Calculations on the neutral Vac_Cr defect (site 2 of 3) in pseudo-hollandite TlCr5S8 (28-atom simulation cell) with hybrid DFT (HSE06) (remark: not the ground state; doubtful: a reported test of magnetic order or of stability may not show what is said of it) yield a M_tot per cell of 24 μB and a largest single-site spin moment (m_max) of 2.966 μB.
Calculations on the Bi_S defect (site 3 of 3) in Y3MnAlS7 (#173) (site fraction 1/14) with PBEsol+SOC (remark: not the ground state) yield a M_tot per cell of 8.984 μB, a largest single-site spin moment (m_max) of 3.970 μB and a largest magnitude of the atomic orbital moment μ_L of 0.058 μB.
With DFT (PBEsol), we obtain for the neutral Vac_Ca defect in NaCaCrH6 (#216) (36-atom simulation cell) a M_tot per cell of 10 μB and a largest single-site spin moment (m_max) of 1.812 μB.
With r²SCAN+D3(BJ)-ATM, we obtain for Hf substituting for Bi in tetragonal zircon BiVO4 (I41/amd) (1 in 6) a M_tot per cell of 1 μB and a largest single-site spin moment (m_max) of 0.324 μB.
With DFT-LDA, we obtain for Na substituting for Ca in Ca2SiS4 (Fddd) (1 in 8) (remark: doubtful) a M_tot per cell of 0.000 μB and a largest single-site spin moment (m_max) of 0.000 μB.
With TM, we obtain for the Sb_Si defect in Cu2CdSiSe2Te2 (#5) (site fraction 1/5) (remark: doubtful) a M_tot per cell of 0.499 μB and a largest single-site spin moment (m_max) of 0.065 μB.
With DFT (PBEsol), we obtain for the Co_Rh defect in WRh3 (#194) (site fraction 1/18) (remark: doubtful) a M_tot per cell of 0.342 μB and a largest single-site spin moment (m_max) of 0.249 μB.
With mBEEF, we obtain for the Hg_Na defect (site 1 of 2) in Na2LiIrCl6 (#146) (site fraction 1/8) a M_tot per cell of 1 μB and a largest single-site spin moment (m_max) of 0.387 μB.
With OFR2, we obtain for the Pd_Ag defect (site 4 of 4) in Ag4CdGe2S7 (#9) (site fraction 1/8) a M_tot per cell of 1 μB and a largest single-site spin moment (m_max) of 0.473 μB.
With TPSSh, we obtain for the neutral Vac_Sr defect in SrAg2SeTe (#156) (30-atom simulation cell) (remark: doubtful) a M_tot per cell of 0.498 μB and a largest single-site spin moment (m_max) of 0.079 μB.
Calculations on the Mg_Cu defect (site 1 of 2) in Cu2NiSnO4 (#10) (site fraction 1/8) with DFT (r2SCAN) (remark: doubtful: the moment doesn't fit the electron count, so bands are partly filled on this k-mesh) yield a M_tot per cell of 7.833 μB and a largest single-site spin moment (m_max) of 1.660 μB.
Calculations on a vanadium-for-germanium substitution in orthorhombic GeS (#62) (site fraction 1/16) with DFT-LDA yield a M_tot per cell of 3 μB and a largest single-site spin moment (m_max) of 2.514 μB.
With DFT-LDA, we obtain for a neutral Br interstitial in VBr2 (P-3m1) (27-atom cell) (remark: not the ground state) a M_tot per cell of 26 μB and a largest single-site spin moment (m_max) of 2.547 μB.
With DFT (PBEsol), we obtain for the neutral Va_F defect in MnVP2O8F2 (#2) (28-atom simulation cell) a M_tot per cell of 9 μB and a largest single-site spin moment (m_max) of 3.257 μB.
With DFT (PBEsol), we obtain for the Ru_V defect in cubic ZrV2O7 (#205) (site fraction 1/8) a M_tot per cell of 1 μB and a largest single-site spin moment (m_max) of 0.430 μB.
Calculations on the Nb_Sc defect in wolframite-type ScTaO4 (site fraction 1/4) with vdW-DF-C09 yield a M_tot per cell of 2 μB and a largest single-site spin moment (m_max) of 1.268 μB.
Calculations on the Ni_Ag defect in Ag2HgGeSe2Te2 (#5) (site fraction 1/8) with DFT (PBEsol) (remark: doubtful) yield a M_tot per cell of 0.130 μB and a largest single-site spin moment (m_max) of 0.102 μB.
Calculations on V substituting for W in WMoSe2Te2 (P-3m1) (1 in 6) with RS-DDH (remark: doubtful) yield a M_tot per cell of 0.500 μB and a largest single-site spin moment (m_max) of 0.566 μB.
Calculations on the Ga_Ca defect in powellite (CaMoO4) (site fraction 1/4) with v2-sregTM yield a M_tot per cell of 1.001 μB and a largest single-site spin moment (m_max) of 0.375 μB.
Calculations on the As_O defect (site 1 of 6) in Zn2BiVO6 (#2) (site fraction 1/24) with DFT (PBEsol) yield a M_tot per cell of 1 μB and a largest single-site spin moment (m_max) of 0.282 μB.
Calculations on the neutral Vac_H defect in Ba2SeH2 (#164) (30-atom simulation cell) with DFT (r2SCAN) yield a M_tot per cell of 1 μB and a largest single-site spin moment (m_max) of 0.040 μB.
With TPSSh, we obtain for the Sc_Mo defect in 2H-MoTe2 (site fraction 1/8) a M_tot per cell of 1 μB and a largest single-site spin moment (m_max) of 0.176 μB.
Calculations on the neutral Vac_As defect (site 2 of 5) in In8P3As5 (#156) (48-atom simulation cell) with DFT (r2SCAN) (remark: doubtful) yield a M_tot per cell of 0.333 μB and a largest single-site spin moment (m_max) of 0.035 μB.
With B3PW91, we obtain for the neutral I_Ge defect in CsGeBrI2 (#1) (30-atom simulation cell) (remark: doubtful) a M_tot per cell of 1 μB.
Calculations on the Li_Cu defect (site 2 of 2) in BaCu3O4 (#65) (site fraction 1/12) with r²SCAN+D4 (remark: doubtful: the moment doesn't fit the electron count, so bands are partly filled on this k-mesh) yield a M_tot per cell of 2.735 μB and a largest single-site spin moment (m_max) of 0.556 μB.
With DFT (PBEsol), we obtain for the neutral Vac_Mg defect (next to 3 S and 1 Se) in Mg2Cd2S3Se (#160) (32-atom simulation cell) (remark: doubtful) a M_tot per cell of 0.248 μB and a largest single-site spin moment (m_max) of 0.099 μB.
Calculations on the Sn_Ir defect in Sr4IrO6 (#167) (site fraction 1/4) with r²SCAN+rVV10 yield a M_tot per cell of 3 μB and a largest single-site spin moment (m_max) of 0.585 μB.
With r²SCAN+rVV10, we obtain for the Pd_Li defect in ferroelectric LiNbO3 (site fraction 1/14) a M_tot per cell of 1 μB and a largest single-site spin moment (m_max) of 0.764 μB.
Calculations on the Cu_W defect in WO3 (#221) (site fraction 1/8) with DFT (r2SCAN) yield a M_tot per cell of 5 μB and a largest single-site spin moment (m_max) of 1.152 μB.
With DFT (r2SCAN), we obtain for the neutral Vac_Al defect (8-fold site) in Rh5NiAl4 (#123) (40-atom simulation cell) (remark: doubtful) a M_tot per cell of 7.532 μB.
With LDA+U, we obtain for the Ag_Sn defect (site 1 of 2) in SnS2 (#166) (site fraction 1/12) (remark: doubtful) a M_tot per cell of 0.016 μB and a largest single-site spin moment (m_max) of 0.002 μB.
With GAM, we obtain for the neutral Y_i defect in Y4FeGa12 (#229) (34-atom simulation cell) (remark: doubtful) a M_tot per cell of 2.433 μB.